ZnPt2 (space group P6_3/mmc) by PET-OMat-S (machine-learned potential) => volume 15.1 Å³ per atom
NbS2 (space group P6_3/mmc), relaxed from P63/mmc by rVV10 => volume 19.7 Å³ per atom
Ga7PAs4Sb2 (space group R3m) by r²SCAN => bulk modulus 66 GPa
Al2Mg3S6 (space group R3) by PET-OMAD-S (machine-learned potential) => lowest optical phonon at the zone centre (negative if imaginary) 77.88 cm⁻¹
Sn2CuAuPd4 (space group Pmmm), (001) biaxial strain, ε∥ = -4.5%, ε⊥ = 0 by r²SCAN => density of states within about 0.2 eV of the Fermi level 0.486 states/eV per atom, energy relative to the unstrained cell 79.64 meV/atom, mean in-plane stress, positive in tension -20.05 GPa
HP1-SiS2 by G0W0+BSE => binding energy of the lowest direct exciton 0.686 eV, refractive index at 589 nm with excitons 2.207
Ag2CdSnSSe3 (space group Aem2) by PBEsol => formation energy -0.27 eV per atom
Ru2Te (space group P6_3/mmc) by MS0 => formation energy 0.34 eV per atom